Simulation summary

At the HSE06 hybrid DFT level, CaLu2Hf4N4S6 in Pm, #6 (spin polarization neglected) shows a theoretical energy gap of 1.41 eV.
According to r2SCAN meta-GGA, AgAuS in P21, #4 has a cell volume per atom of 23.6 Å3/atom.